Simulation summary

[HSEsol] m-HfO2, Ti on the Hf site, in its lowest form at each charge (remark: not checked against measurements): (0/−) defect level above the top of the valence band = 3.88 eV, pressure coefficient of ε(0/-1) − EV = 32 meV/GPa, pressure coefficient of the (0/-1) transition level relative to the conduction band, as depth below the CBM = -21 meV/GPa